Simulation summary

* Sr2HfSnO6 (space group P4/mmm): DFT-r2SCAN (remark: doubtful: it includes the strain energy of another functional's geometry) formation energy per atom -3.11 eV per atom
* AlB3As4 (space group C2/m): DFT (LDA) (remark: doubtful: it includes the strain energy of another functional's geometry) formation energy per atom 0.07 eV per atom
* Pb2TiRuO6 (space group I4/m): SevenNet-l3i5 (machine-learned potential) formation energy per atom -1.62 eV per atom
* Co3NiSi4 (space group R3): DFT-PBEsol (remark: doubtful: it includes the strain energy of another functional's geometry) formation energy per atom -0.67 eV per atom
* trigonal ScGe2GaTe5 (space group P3m1): rev-vdW-DF2 formation energy per atom -0.42 eV per atom
* rhombohedral Ga2ZnRuSc4 (space group R-3m): DFT-PBE (remark: doubtful: it includes the strain energy of another functional's geometry) formation energy per atom -0.57 eV per atom
* LiAgS2 (space group Pnnm): PET-OMAD-S (machine-learned potential) formation energy per atom -0.41 eV per atom
* CoCuSn2 (space group Pnnm): SevenNet-0 (machine-learned potential) formation energy per atom -0.02 eV per atom
* monoclinic Ni2PtCoSi4 (space group Pm): BLYP formation energy per atom -0.36 eV per atom
* monoclinic SnHfCl8 (space group P2): DFT-r2SCAN (remark: doubtful: it includes the strain energy of another functional's geometry) formation energy per atom -1.60 eV per atom
* hexagonal SnAgLu (space group P-62m): DFT-r2SCAN formation energy per atom -0.54 eV per atom
* orthorhombic ordered Sc1.5Al0.5BN3 (space group Amm2): rev-vdW-DF2 formation energy per atom -0.76 eV per atom